DFT results

Q: What does DFT-r2SCAN give for VSiO$_{2}$ (R-3m)?
A: The theoretical density is 4.779 g/cm^3, the mean nearest-neighbour (NN) spacing is 1.844 Å, the a-axis length is 2.698 Å, the unit-cell parameter c is 18.36 Å and the average distance from Si to its 2 nearest neighbors is 1.788 Å.

Task: estimate the HSE12 result for Fe3Pd4Ni (I4/mmm) (remark: doubtful: the cells may be in different spin or electronic states, so their differences needn't come from the stated change).
Answer: DOS within ~0.4 eV of E$_{F}$ 0.311 states/eV per atom, near-E$_{F}$ spin polarization -39.92 % and max. atomic spin moment m$_{s}$ 3.642 μ_B

Task: estimate the HSE12s result for Rb$_{2}$Pb$_{2}$AsBi (P3m1).
Answer: median energy of optical excitations 2.632 eV

Q: What does HSE06+D3 give for a sheet of GaAlSeS (two layers, parallel, Se over S)?
A: The theoretical band-gap energy is 2.31 eV.

Task: estimate the optPBE-vdW result for La2CuAuIn2Ga4 (Pmm2) (1 + 1 superlattice) (remark: doubtful: it includes the strain energy of another functional's geometry).
Answer: heat of formation -0.52 eV/atom

Q: What does MS2 give for LaRhPdSbAs (P4/nmm) (remark: doubtful: it includes the strain energy of another functional's geometry)?
A: The heat of formation is -1.06 eV/atom.

Q: What does DFT-r2SCAN give for BaSrNi2Zn2Si2Ge2 (C222) (1 + 1 superlattice)?
A: The heat of formation is -0.41 eV/atom.

Task: estimate the MS-B86bl result for HfBiSb (P4/nmm) (1 + 1 superlattice).
Answer: DOS within ~0.4 eV of E$_{F}$ 0.334 states/eV per atom

Task: estimate the PET-MAD-S 1.6 (machine-learned potential) result for Ti$_{2}$Si (P4/nmm).
Answer: average volume per atom 15.7 Å³ per atom

Task: estimate the DFT-r2SCAN result for WPt4 (I4/m).
Answer: a-axis length 6.253 Å, unit-cell parameter c 3.906 Å, theoretical density 20.96 g/cm^3, mean nearest-neighbour (NN) spacing 2.743 Å and average distance from Pt to its 12 nearest neighbors 2.789 Å

Task: estimate the TM result for Sc$_{3}$TiNi$_{2}$ (P4/mmm) (remark: doubtful: it includes the strain energy of another functional's geometry).
Answer: heat of formation -0.22 eV/atom

Task: estimate the DFT (LDA) result for MnFeAl$_{4}$ (P4/mmm).
Answer: theoretical band-gap energy 0.00 eV

Task: estimate the DFT-PBEsol result for BaSrCu$_{2}$Ge$_{4}$ (Amm2) (1 + 1 superlattice).
Answer: DOS within ~0.4 eV of E$_{F}$ 0.397 states/eV per atom

Task: estimate the PET-MAD-S 1.6 (machine-learned potential) result for BaCa$_{2}$Zn$_{2}$CdIn (R3m) (1 + 1 superlattice).
Answer: average volume per atom 30.0 Å³ per atom

Q: What does DFT-HSE06 give for LaBrClI (Pm) (3 + 3 superlattice)?
A: The m$_{e}$* is 1.11 mₑ.

Q: What does SevenNet-0 (machine-learned potential) give for Ta$_{2}$Nb$_{2}$FePt (Cmme) (1 + 1 superlattice)?
A: The arithmetic mean of the Voigt and Reuss shear moduli is 36.92 GPa, the VRH-averaged elastic modulus E is 105.3 GPa, the VRH Poisson's ratio is 0.426, the speed of sound (longitudinal, polycrystalline) is 4.659 km/s, the polycrystalline transverse sound velocity is 1.676 km/s and the Debye temperature (elastic) is 221.2 K.